Calculated properties

Task: estimate the r²SCAN+rVV10 with HSE06 band edges result for a Sb₂Se₃(101) (Pnma)/BaMg₂Sb₂(0001) (P-3m1) heterostructure, fit 2.
Answer: valence offset (film less substrate) -1.10 eV and conduction offset (film less substrate) -0.927 eV

Q: What does r²SCAN+rVV10 with HSE06 band edges give for F-43m InSb(110) on Pm-3m SrTiO3(110), fit 2?
A: The valence offset (film less substrate) is 2.53 eV and the conduction offset (film less substrate) is -0.718 eV.

Task: estimate the r²SCAN+rVV10 with HSE06 band edges result for a BaSrTi₂O₆(110) (I4mm) [perovskite (100)]/Cu₃VSe₄(100) (P-43m) heterostructure.
Answer: valence offset (film less substrate) -0.464 eV and conduction offset (film less substrate) 1.14 eV

Q: What does r²SCAN+rVV10 with HSE06 band edges give for P63/mmc K3Sb(0001) on F-43m BeS(111)B?
A: The valence offset (film less substrate) is 2.17 eV and the conduction offset (film less substrate) is -1.04 eV.

Task: estimate the r²SCAN+rVV10 with HSE06 band edges result for P-4m2 InGaP2(100) [zincblende (110)] on Fm-3m MgO(100).
Answer: valence offset (film less substrate) 1.96 eV and conduction offset (film less substrate) -2.95 eV

Q: What does r²SCAN+rVV10 with HSE06 band edges give for a KI(110) (Fm-3m)/Sc₂O₃(110) (Ia-3) heterostructure?
A: The valence offset (film less substrate) is 0.576 eV and the conduction offset (film less substrate) is -0.398 eV.

Task: estimate the r²SCAN+rVV10 with HSE06 band edges result for a CuGaS₂(110) (I-42d)/MgSc₂S₄(110) (Fd-3m) heterostructure.
Answer: valence offset (film less substrate) 1.18 eV and conduction offset (film less substrate) 0.759 eV

Q: What does r²SCAN+rVV10 with HSE06 band edges give for a GeS(100) (Pnma)/Ag₂BaS₂(0001) (P-3m1) heterostructure?
A: The valence offset (film less substrate) is 0.0532 eV and the conduction offset (film less substrate) is -0.245 eV.

Q: What does r²SCAN+rVV10 with HSE06 band edges give for a GeO₂(110) (P4₂/mnm)/AlGaAs₂(100) (P-4m2) [zincblende (110)] heterostructure?
A: The valence offset (film less substrate) is -2.41 eV and the conduction offset (film less substrate) is -0.409 eV.

Q: What does r²SCAN+rVV10 with HSE06 band edges give for a ZnGeO₃(0001) (R-3)/InP(111)B (F-43m) heterostructure?
A: The valence offset (film less substrate) is -1.91 eV and the conduction offset (film less substrate) is 1.17 eV.

Q: What does r²SCAN+rVV10 with HSE06 band edges give for a LiNbO₃(11-20) (R3c)/ZrO₂(110) (P2₁/c) heterostructure?
A: The valence offset (film less substrate) is -0.700 eV and the conduction offset (film less substrate) is -0.866 eV.

Task: estimate the r²SCAN+rVV10 with HSE06 band edges result for a BaS(100) (Fm-3m)/Ba₂PCl(10-14) (R-3m) heterostructure.
Answer: valence offset (film less substrate) -1.37 eV and conduction offset (film less substrate) -0.124 eV